Calculated properties

* Mg3Zr2Ga3 (Pmmm), neutral Zr vacancy, 32-atom cell: v2-sregTM density of electronic states g(E) within roughly 0.4 eV on either side of the Fermi level 0.365 states/eV per atom
* TiSi2 (P3_212, #153), tantalum replacing titanium (TaTi), 1 in 9: r2SCAN+rVV10 density of electronic states g(E) within roughly 0.4 eV on either side of the Fermi level 0.352 states/eV per atom
* Fe4Ir4Mn4Al3Ga (P-43m): DFT (LDA) density of electronic states g(E) within roughly 0.4 eV on either side of the Fermi level 1.066 states/eV per atom, spin polarization P close to the Fermi level 18.71 %, largest local spin magnetic moment μ_spin 2.372 μB
* TaTi3C2 (R-3m, #166), neutral vacancy on the carbon sublattice (VC) (next to 2 Ta and 4 Ti), 24-atom cell: DFT-PBEsol density of electronic states g(E) within roughly 0.4 eV on either side of the Fermi level 0.722 states/eV per atom
* AlGaYLa (F-43m, #216), neutral vacancy on the aluminum sublattice (VAl), 32-atom cell: DFT-r2SCAN density of electronic states g(E) within roughly 0.4 eV on either side of the Fermi level 0.517 states/eV per atom
* Cu3AgSr2P4 (P-4m2, #115), neutral copper-on-phosphorus antisite (CuP) (site 1 of 3), 30-atom cell: r2SCAN+SOC density of electronic states g(E) within roughly 0.4 eV on either side of the Fermi level 0.307 states/eV per atom
* AlNb2C MAX phase, cadmium replacing aluminum (CdAl), 1 in 8: DFT-HSE06 density of electronic states g(E) within roughly 0.4 eV on either side of the Fermi level 0.312 states/eV per atom
* Al3Rh2Hf3 (P-62m, #189), neutral rhodium-on-hafnium antisite (RhHf), 24-atom cell: r2SCAN+D3(BJ)+SOC density of electronic states g(E) within roughly 0.4 eV on either side of the Fermi level 0.495 states/eV per atom
* BaIn4Bi2 (P42/mnm): DFT (LDA) density of electronic states g(E) within roughly 0.4 eV on either side of the Fermi level 0.489 states/eV per atom
* SrPuO4 (R-3m): DFT-PBEsol (remark: doubtful) density of electronic states g(E) within roughly 0.4 eV on either side of the Fermi level 0.634 states/eV per atom, spin polarization P close to the Fermi level 100 %
* ZrBe2 (Cmmm, #65): LAK density of electronic states g(E) within roughly 0.4 eV on either side of the Fermi level 0.584 states/eV per atom
* GaAu2Y3 (P4/mmm, #123): DFT-HSE06 density of electronic states g(E) within roughly 0.4 eV on either side of the Fermi level 0.441 states/eV per atom, GH 38.26 GPa, polycrystalline Young's modulus (Hill) 98.96 GPa, single-crystal elastic constant C11 121.0 GPa, single-crystal elastic constant C12 56.00 GPa, single-crystal elastic constant C13 60.28 GPa
* AgAu5 (P-6m2, #187), platinum replacing silver (PtAg), 1 in 4: rSCAN (remark: doubtful) density of electronic states g(E) within roughly 0.4 eV on either side of the Fermi level 0.326 states/eV per atom
* ZnAuLaAs2 (P3m1, #156): r2SCAN+SOC density of electronic states g(E) within roughly 0.4 eV on either side of the Fermi level 0.083 states/eV per atom
* Au3Sb2 (Ibam, #72): DFT-PBEsol density of electronic states g(E) within roughly 0.4 eV on either side of the Fermi level 0.414 states/eV per atom
* α-MoB2, palladium replacing molybdenum (PdMo), 6.25% Pd: DFT-PBEsol density of electronic states g(E) within roughly 0.4 eV on either side of the Fermi level 0.448 states/eV per atom
* HfBaP2 (C2/m, #12): DFT-PBEsol density of electronic states g(E) within roughly 0.4 eV on either side of the Fermi level 0.223 states/eV per atom, GH 45.70 GPa, polycrystalline Young's modulus (Hill) 114.7 GPa, ν_VRH 0.255, polycrystalline longitudinal elastic wave velocity vl 4.564 km s⁻¹, vt (polycrystal) 2.618 km s⁻¹
* Zn3AuMg2 (R-3m, #166), lead replacing magnesium (PbMg), 12.5% Pb: DFT-r2SCAN (remark: doubtful) density of electronic states g(E) within roughly 0.4 eV on either side of the Fermi level 0.268 states/eV per atom
* Ga3ZnAu4Ba2 (C222, #21), aluminum replacing gallium (AlGa) (4-fold site), 1 in 9: DFT-r2SCAN density of electronic states g(E) within roughly 0.4 eV on either side of the Fermi level 0.505 states/eV per atom
* Ga2NiPd3La2 (P3m1, #156), strontium replacing lanthanum (SrLa) (14-fold site), 1 in 8: DFT-PBEsol density of electronic states g(E) within roughly 0.4 eV on either side of the Fermi level 0.569 states/eV per atom
* AlCo2Si2 (P-3m1, #164): vdW-DF-C09 density of electronic states g(E) within roughly 0.4 eV on either side of the Fermi level 0.334 states/eV per atom
* Nb4SiC2 (Cmcm), neutral Nb vacancy (16-fold site), 42-atom cell: DFT-PBEsol density of electronic states g(E) within roughly 0.4 eV on either side of the Fermi level 0.396 states/eV per atom
* V3Ta4 (P6/mmm, #191), neutral tantalum-on-vanadium antisite (Ta_V), 28-atom cell: vdW-DF3-opt2 density of electronic states g(E) within roughly 0.4 eV on either side of the Fermi level 1.042 states/eV per atom
* Pd4Fe10CrV (Cmmm, #65): vdW-DF2 (remark: doubtful) density of electronic states g(E) within roughly 0.4 eV on either side of the Fermi level 1.084 states/eV per atom, spin polarization P close to the Fermi level -36.89 %, largest local spin magnetic moment μ_spin 2.190 μB
* ZnIrY (P31m, #157), copper replacing zinc (CuZn), 1 in 9: DFT-HSE06 density of electronic states g(E) within roughly 0.4 eV on either side of the Fermi level 0.338 states/eV per atom
* WTi3Si8 (C222, #21), indium replacing silicon (InSi) (next to 9 Si, 4 Ti and 1 W), 1 in 16: DFT-HSE06 density of electronic states g(E) within roughly 0.4 eV on either side of the Fermi level 0.245 states/eV per atom
* Ti2Cl3I3 (P-62m, #189), tellurium replacing iodine (TeI), 1 in 9: rVV10 density of electronic states g(E) within roughly 0.4 eV on either side of the Fermi level 0.877 states/eV per atom
* AlGa3N2Sb2 (P1, #1), neutral vacancy on the gallium sublattice (VGa) (site 1 of 6), 32-atom cell: SCAN+rVV10 density of electronic states g(E) within roughly 0.4 eV on either side of the Fermi level 0.193 states/eV per atom
* Ga3Rh2Ru (P-3m1, #164): DFT-r2SCAN density of electronic states g(E) within roughly 0.4 eV on either side of the Fermi level 0.222 states/eV per atom
* Pd4Pt2La2B (I4/mmm, #139), neutral interstitial nitrogen (N_i), 36-atom cell: MS-PBEl density of electronic states g(E) within roughly 0.4 eV on either side of the Fermi level 0.291 states/eV per atom
* SnGaPd2Sr (P4/nmm, #129): DFT-r2SCAN density of electronic states g(E) within roughly 0.4 eV on either side of the Fermi level 0.528 states/eV per atom
* MoVTi2C4 (R3m, #160): DFT-r2SCAN density of electronic states g(E) within roughly 0.4 eV on either side of the Fermi level 0.415 states/eV per atom